Computed values

formula, space group, system, method, remark, CBM effective mass [m_0]
SnGe3SeTe3, Cm, -, AM05, doubtful, 0.21
Ga8TeSe7, P3m1, -2.4% equibiaxial strain in (0001), r2SCAN+rVV10, -, 0.35
Mg5ZnO6, C2/m, "+2.4% (001) biaxial strain, out-of-plane dimension fixed", PBEsol, -, 0.31
CsLuTi2O6, Amm2, -, mBJ, -, 2.04